Calculated properties

| crystal | symmetry | case | functional | result |
|---|---|---|---|---|
| V4ZnAlC2 | P-6m2, no. 187 | - | DFT-LDA | theoretical band gap 0.00 eV |
| SrNi2Si2N | I4/mmm | neutral N vacancy, 30-atom cell | DFT (PBEsol) | density of states within about 0.4 eV of the Fermi level 0.441 states/eV per atom |
| Sc2AsS (10-10) surface | R-3m, no. 166 | 10.8 Å film | DFT (PBEsol) | surface energy 1.67 J/m² |
| Ca4Cu | P-42_1c, no. 114 | Zn_Cu center, 25% Zn | DFT (PBEsol) | density of states within about 0.4 eV of the Fermi level 0.967 states/eV per atom |